gas-phase dissociation MnCp(CO)(NCMe) → MnCp(NCMe) + CO, NCMe: acetonitrile
functional: B2GP-PLYP-D3(BJ)//ωB97X-D3(BJ)
remark: not checked against measurements; a ground state's spin is unsure; spin-contaminated
D_0: 0.22 eV

gas-phase dissociation IrCp(NCMe) → Ir(NCMe) + Cp, NCMe: acetonitrile
functional: r2SCAN-D4//ωB97X-D3(BJ)
remark: not checked against measurements
D_0: 4.71 eV

gas-phase homolytic dissociation of ScCl3(py) into ScCl2(py) and an Cl atom, py: pyridine
functional: B2GP-PLYP-D3(BJ)//ωB97X-D3(BJ)
remark: not checked against measurements
D_0: 5.37 eV

gas-phase dissociation Se(NH2)(OtBu) → Se(NH2) + OtBu
functional: r2SCAN-D4//ωB97X-D3(BJ)
remark: not checked against measurements
D_0: 2.12 eV

gas-phase dissociation NbO(OH)(OiPr)2 → Nb(OH)(OiPr)2 + O
functional: ωB97M-V//ωB97X-D3(BJ)
remark: not checked against measurements; a ground state's spin is unsure
D_0: 7.58 eV

gas-phase dissociation Pt(C2Me2)(CO)2 → Pt(C2Me2)(CO) + CO, C2Me2: 2-butyne
functional: r2SCAN-D4//ωB97X-D3(BJ)
remark: not checked against measurements
D_0: 1.62 eV

the gas-phase dissociation TiCl4(AsH3) → TiCl3(AsH3) + Cl
functional: CCSD(T)//ωB97X-D3(BJ)
remark: not checked against measurements; some of this molecule's thresholds have a large triples correction
D_0: 3.44 eV

gas-phase dissociation TaCl4(SMe) → TaCl4 + SMe
functional: CCSD(T)//ωB97X-D3(BJ)
remark: not checked against measurements
D_0: 2.79 eV

gas-phase dissociation Fe(chd)(CO)3 → Fe(chd)(CO)2 + CO, chd: 1,3-cyclohexadiene
functional: ωB97M-V//ωB97X-D3(BJ)
remark: not checked against measurements; a ground state's spin is unsure
D_0: 1.75 eV

gas-phase dissociation InCp3 → InCp2 + Cp
functional: r2SCAN-D4//ωB97X-D3(BJ)
remark: not checked against measurements
D_0: 1.90 eV

gas-phase dissociation ScCp2(SH) → ScCp2 + SH
functional: ωB97M-V//ωB97X-D3(BJ)
remark: not checked against measurements
D_0: 3.78 eV

the gas-phase dissociation RuH(hfac)(CO)2 → Ru(hfac)(CO)2 + H, hfac: hexafluoroacetylacetonato
functional: r2SCAN-D4//ωB97X-D3(BJ)
remark: not checked against measurements
D_0: 2.86 eV

gas-phase dissociation Cu(nacnac)(C2H4) → Cu(C2H4) + nacnac, nacnac: N,N'-dimethyl-2,4-pentanediiminato
functional: r2SCAN-D4//ωB97X-D3(BJ)
remark: not checked against measurements
D_0: 4.94 eV

gas-phase dissociation Ga(NH2)(NHtBu)2 → Ga(NH2)(NHtBu) + NHtBu
functional: PBE0-D3(BJ)//ωB97X-D3(BJ)
remark: not checked against measurements
D_0: 3.40 eV

the gas-phase dissociation TeH(hmds) → TeH + hmds, hmds: bis(trimethylsilyl)amido
functional: PBE0-D3(BJ)//ωB97X-D3(BJ)
remark: not checked against measurements
D_0: 2.26 eV

gas-phase dissociation LaPhCl2 → LaPhCl + Cl
functional: B2GP-PLYP-D3(BJ)//ωB97X-D3(BJ)
remark: not checked against measurements
D_0: 5.33 eV

gas-phase dissociation WHEt5 → WEt5 + H
functional: B2GP-PLYP-D3(BJ)//ωB97X-D3(BJ)
remark: not checked against measurements
D_0: 2.10 eV

gas-phase dissociation Hf(NMe2)3(OSiH3) → Hf(NMe2)2(OSiH3) + NMe2
functional: r2SCAN-D4//ωB97X-D3(BJ)
remark: not checked against measurements
D_0: 3.85 eV

the gas-phase dissociation Si(NEtMe)(OMe)2 → Si(NEtMe)(OMe) + OCH3
functional: CCSD(T)//ωB97X-D3(BJ)
remark: not checked against measurements
D_0: 2.78 eV

dissociation of N,N'-dimethylacetamidinate from Mg(OH)(Me-amd) in the gas phase, Me-amd: N,N'-dimethylacetamidinato
functional: ωB97M-V//ωB97X-D3(BJ)
remark: not checked against measurements
D_0: 4.37 eV

gas-phase dissociation PH(NEt2)2 → P(NEt2)2 + H
functional: ωB97M-V//ωB97X-D3(BJ)
remark: not checked against measurements
D_0: 3.20 eV

gas-phase dissociation ScCl2(OtBu) → ScCl2 + OtBu
functional: PBE0-D3(BJ)//ωB97X-D3(BJ)
remark: not checked against measurements
D_0: 5.12 eV

gas-phase dissociation Hf(allyl)(NMe2)3 → Hf(allyl)(NMe2)2 + NMe2
functional: r2SCAN-D4//ωB97X-D3(BJ)
remark: not checked against measurements
D_0: 3.28 eV

the gas-phase dissociation Fe(CO)4(PMe3) → Fe(CO)3(PMe3) + CO
functional: ωB97M-V//ωB97X-D3(BJ)
remark: not checked against measurements; the double hybrid and the other functionals disagree; a ground state's spin is unsure
D_0: 1.53 eV

the gas-phase dissociation TePhCl → TeCl + Ph
functional: r2SCAN-D4//ωB97X-D3(BJ)
remark: not checked against measurements
D_0: 2.49 eV

gas-phase dissociation GeEtCl3 → GeEtCl2 + Cl
functional: CCSD(T)//ωB97X-D3(BJ)
remark: not checked against measurements
D_0: 4.05 eV

gas-phase dissociation Hf(CF3)(NMe2)3 → Hf(NMe2)3 + CF3
functional: B2GP-PLYP-D3(BJ)//ωB97X-D3(BJ)
remark: not checked against measurements
D_0: 3.78 eV

gas-phase dissociation Mn(EtCp)(OH) → Mn(OH) + EtCp
functional: PBE0-D3(BJ)//ωB97X-D3(BJ)
remark: not checked against measurements
D_0: 3.10 eV

the gas-phase dissociation LaH(OEt)2 → La(OEt)2 + H
functional: ωB97M-V//ωB97X-D3(BJ)
remark: not checked against measurements
D_0: 2.89 eV

gas-phase dissociation AsMe2(NiPr2) → AsMe(NiPr2) + CH3
functional: PBE0-D3(BJ)//ωB97X-D3(BJ)
remark: not checked against measurements
D_0: 2.55 eV

the gas-phase dissociation WCl5(NiPr2) → WCl5 + NiPr2
functional: ωB97M-V//ωB97X-D3(BJ)
remark: not checked against measurements
D_0: 1.69 eV

gas-phase dissociation TiH(iPr)3 → TiH(iPr)2 + iPr
functional: ωB97M-V//ωB97X-D3(BJ)
remark: not checked against measurements
D_0: 2.25 eV